r2SCAN predicts that ZnGa2TiO6 (R3) has a crystallographic density Dx of 5.82 g/cm^3, an energy above the convex hull of competing phases of 72 meV atom⁻¹ and an energy of cohesion of 5.22 eV/atom.

r2SCAN+rVV10 gives monoclinic ZnHfS3 (No. 11) (treated as non-magnetic) a crystallographic density Dx of 5.24 g/cm^3 and an energy of cohesion of 4.92 eV/atom.

r2SCAN gives tetragonal WSi3 (No. 136) a crystallographic density Dx of 6.40 g/cm^3, an energy above the convex hull of competing phases of 464 meV atom⁻¹, an energy of cohesion of 5.26 eV/atom and a N(EF) of 0.40 per eV per atom.

r2SCAN predicts that orthorhombic TaVGe2 (No. 63) has a crystallographic density Dx of 10.00 g/cm^3, an energy above the convex hull of competing phases of 140 meV atom⁻¹, an energy of cohesion of 5.31 eV/atom and a N(EF) of 0.41 per eV per atom.

r2SCAN+rVV10 predicts that β-HgS has a crystallographic density Dx of 7.54 g/cm^3, an energy of cohesion of 2.11 eV/atom and a N(EF) of 0.004 per eV per atom. Measurements on it find a density of 7.73 g/cm³ (cubic, black, 293 K) and a cohesive energy of 95 kcal/mol (four-coordinate structure).

HSE06+D3 gives monoclinic Ti8OsCu2Te (No. 13) a crystallographic density Dx of 7.61 g/cm^3 and an energy above the convex hull of competing phases of 38 meV atom⁻¹.

r2SCAN+rVV10 predicts that monoclinic BiSbSe4 (No. 12) has a crystallographic density Dx of 6.46 g/cm^3, an energy above the convex hull of competing phases of 14 meV atom⁻¹ and an energy of cohesion of 2.98 eV/atom.

r2SCAN gives monoclinic AgGa2ZrO6 (No. 13) a crystallographic density Dx of 6.51 g/cm^3, an energy above the convex hull of competing phases of 67 meV atom⁻¹, an energy of cohesion of 5.28 eV/atom and a N(EF) of 0.10 per eV per atom.

r2SCAN+rVV10 gives monoclinic Ni2Cr2Se5 (No. 12) a crystallographic density Dx of 6.32 g/cm^3, an energy above the convex hull of competing phases of 13 meV atom⁻¹ and an energy of cohesion of 4.04 eV/atom.

r2SCAN+U gives Sr4NiO5 (Pmmn) a crystallographic density Dx of 5.29 g/cm^3 and an energy above the convex hull of competing phases of 31 meV atom⁻¹.

r2SCAN predicts that cubic CoNi6Pd (No. 225) has a crystallographic density Dx of 9.55 g/cm^3, an energy above the convex hull of competing phases of 43 meV atom⁻¹, an energy of cohesion of 4.56 eV/atom and a N(EF) of 0.97 per eV per atom.

r2SCAN gives triclinic Nb5N2 (No. 2) a crystallographic density Dx of 8.24 g/cm^3, an energy above the convex hull of competing phases of 14 meV atom⁻¹, an energy of cohesion of 6.85 eV/atom and a N(EF) of 0.48 per eV per atom.

r2SCAN predicts that tetragonal Zr2CuSi (No. 127) has a crystallographic density Dx of 6.46 g/cm^3, an energy above the convex hull of competing phases of 75 meV atom⁻¹, an energy of cohesion of 5.57 eV/atom and a N(EF) of 0.70 per eV per atom.

r2SCAN+rVV10 gives MgMn2Rh2P4 (P-3m1) a crystallographic density Dx of 5.66 g/cm^3, an energy above the convex hull of competing phases of 207 meV atom⁻¹, an energy of cohesion of 4.38 eV/atom and a N(EF) of 0.33 per eV per atom.

r2SCAN predicts that monoclinic ZnIn2GeN4 (No. 7) has a crystallographic density Dx of 6.60 g/cm^3, an energy above the convex hull of competing phases of 16 meV atom⁻¹ and an energy of cohesion of 3.86 eV/atom.

r2SCAN+U gives monoclinic LaMnHfO5 (No. 4) a crystallographic density Dx of 7.08 g/cm^3 and an energy above the convex hull of competing phases of 63 meV atom⁻¹.

r2SCAN+U predicts that Mg12Cd2Zn4Ni3O21 (P-3m1) has a crystallographic density Dx of 5.26 g/cm^3 and an energy above the convex hull of competing phases of 46 meV atom⁻¹.

r2SCAN predicts that monoclinic Bi2O3 (No. 7) has a crystallographic density Dx of 9.22 g/cm^3 and an energy of cohesion of 3.81 eV/atom. In the lab, Bi2O3 (P21/c) shows a cohesive energy of 3.61 eV per atom (heats of formation). In the lab, Bi2O3 (bismite, P21/c) shows a density of 9200 kg/m³, or 9.2 g/cm³ (298 K).

r2SCAN predicts that monoclinic MnAl2 (No. 15) has a crystallographic density Dx of 4.27 g/cm^3, an energy above the convex hull of competing phases of 32 meV atom⁻¹, an energy of cohesion of 3.70 eV/atom and a N(EF) of 0.34 per eV per atom.

r2SCAN+rVV10 predicts that YAu2InSe5 (P1) has a crystallographic density Dx of 6.85 g/cm^3, an energy above the convex hull of competing phases of 111 meV atom⁻¹ and an energy of cohesion of 3.85 eV/atom.

r2SCAN predicts that tetragonal VAu4 (No. 87) has a crystallographic density Dx of 16.35 g/cm^3, an energy above the convex hull of competing phases of 17 meV atom⁻¹, an energy of cohesion of 3.76 eV/atom and a N(EF) of 0.41 per eV per atom.

r2SCAN predicts that C40 VSi2 has a crystallographic density Dx of 4.75 g/cm^3, an energy above the convex hull of competing phases of -115 meV atom⁻¹, an energy of cohesion of 5.13 eV/atom and a N(EF) of 0.52 per eV per atom. In experiments on it, the density is 4.63 g/cm³ (C40).

r2SCAN+rVV10 predicts that monoclinic Sc2Sn2O5 (No. 7) has a crystallographic density Dx of 5.13 g/cm^3, an energy above the convex hull of competing phases of 85 meV atom⁻¹ and an energy of cohesion of 6.03 eV/atom.

r2SCAN predicts that tetragonal FeN (No. 131) has a crystallographic density Dx of 5.62 g/cm^3, an energy above the convex hull of competing phases of 263 meV atom⁻¹, an energy of cohesion of 4.61 eV/atom and a N(EF) of 0.47 per eV per atom.